First-principles data

Task: estimate the GGA-PBE result for NiRuTi2Si2 (P2_1/m, #11).
Answer: bulk modulus 181 GPa

Task: estimate the GGA-PBEsol result for zinc blende SnGe.
Answer: bulk modulus 52 GPa

Task: estimate the MACE-MPA-0 (machine-learned potential) result for RuAl (Pm-3m, #221) (constrained to the HfRu lattice).
Answer: bulk modulus 72 GPa

Task: estimate the GGA-PBEsol result for cubic Mg2Ge (constrained to the Mg2Si lattice).
Answer: bulk modulus 57 GPa
Experiment gives unstrained Mg2Ge (Fm-3m) a bulk modulus of 54.6 GPa (Voigt average from measured stiffnesses).

Q: What does SevenNet-l3i5 (machine-learned potential) give for Hf3ZrSi8 (Amm2, #38)?
A: The bulk modulus is 129 GPa.

Q: What does GGA-PBEsol give for SiGe (P3m1, #156)?
A: The bulk modulus is 82 GPa.

Task: estimate the PBE+D3(BJ) result for AgAsS2 (R-3m, #166).
Answer: bulk modulus 82 GPa

Task: estimate the DFT-LDA result for PbZnSeTe (R3m).
Answer: bulk modulus 32 GPa